DFT results

Task: estimate the PBEsol at r2SCAN's lattice result for a carbon antisite on the silicon site (C_Si) in 4H-SiC (space group P6₃mc) (4H polytype, charge 0, C3v symmetry, local vibrational mode: the 3rd highest of 3, mainly a stretch of C-C, in a phonon gap) (remark: its lab check passed, but had no case like this).
Answer: harmonic wavenumber 699 cm-1